{"formula": "reaction TaFCl2(g) + e⁻ → TaCl2(g) + F⁻(g)", "xc": "PBE0-D3(BJ)//ωB97X-D3(BJ)", "remark": "not checked against measurements; a ground state's spin is unsure", "0 K thermochemical limit for the reaction [eV]": 3.02}
{"formula": "gas-phase dissociative ionization e⁻ + TaCl3(OEt) → TaCl3⁺ + OEt + 2 e⁻", "xc": "ωB97M-V//ωB97X-D3(BJ)", "remark": "not checked against measurements; a structure keeps a stray imaginary mode", "0 K thermochemical limit for the reaction [eV]": 12.11}
{"formula": "gas-phase dissociative ionization e⁻ + ZnMe(dmp) → Zn(dmp) + CH3⁺ + 2 e⁻", "case": "dmp: 3-dimethylaminopropyl", "xc": "r²SCAN-D4//ωB97X-D3(BJ)", "remark": "not checked against measurements", "0 K thermochemical limit for the reaction [eV]": 13.10}
{"formula": "the gas-phase dissociative ionization e⁻ + nBu → CH3CH2CH2CH⁺ (rearranged) + H + 2 e⁻", "case": "parent molecule: butyl radical", "xc": "r²SCAN-D4//ωB97X-D3(BJ)", "remark": "not checked against measurements", "0 K thermochemical limit for the reaction [eV]": 10.73}
{"formula": "TiH2⁺ (rearranged) + H + 2e⁻ channel in the electron ionization of gas-phase TiH3", "xc": "r²SCAN-D4//ωB97X-D3(BJ)", "remark": "not checked against measurements", "0 K thermochemical limit for the reaction [eV]": 9.43}
{"formula": "the gas-phase ion-pair formation e⁻ + CF3CHF → CF3CH⁺ (rearranged) + F⁻ + e⁻", "case": "parent molecule: 1,2,2,2-tetrafluoroethyl radical", "xc": "r²SCAN-D4//ωB97X-D3(BJ)", "remark": "not checked against measurements", "0 K thermochemical limit for the reaction [eV]": 9.46}
{"formula": "reaction SnCl2(OH2)(g) + e⁻ → SnCl(OH2)(g) + Cl⁻(g)", "xc": "ωB97M-V//ωB97X-D3(BJ)", "remark": "not checked against measurements", "0 K thermochemical limit for the reaction [eV]": 0.59}
{"formula": "gas-phase dissociative electron attachment e⁻ + AlMe(vinyl) → Al(vinyl)⁻ + CH3", "xc": "CCSD(T)//ωB97X-D3(BJ)", "remark": "not checked against measurements", "0 K thermochemical limit for the reaction [eV]": 1.67}
{"formula": "gas-phase ion-pair formation e⁻ + ZrEtCl2 → ZrCl2⁻ + C2H5⁺ + e⁻", "xc": "B2GP-PLYP-D3(BJ)//ωB97X-D3(BJ)", "remark": "not checked against measurements", "0 K thermochemical limit for the reaction [eV]": 9.60}
{"formula": "reaction MoO2F2(g) + e⁻ → MoO2F(g) + F⁻(g)", "xc": "ωB97M-V//ωB97X-D3(BJ)", "remark": "not checked against measurements", "0 K thermochemical limit for the reaction [eV]": 2.22}
{"formula": "the gas-phase dissociative ionization e⁻ + GeMe2Cl2 → GeMe2Cl⁺ + Cl + 2 e⁻", "xc": "ωB97M-V//ωB97X-D3(BJ)", "remark": "not checked against measurements", "0 K thermochemical limit for the reaction [eV]": 11.17}
{"formula": "gas-phase ion-pair formation e⁻ + RhCp(thf) → Rh(thf)⁺ + Cp⁻ + e⁻", "case": "thf: tetrahydrofuran", "xc": "ωB97M-V//ωB97X-D3(BJ)", "remark": "not checked against measurements", "0 K thermochemical limit for the reaction [eV]": 7.38}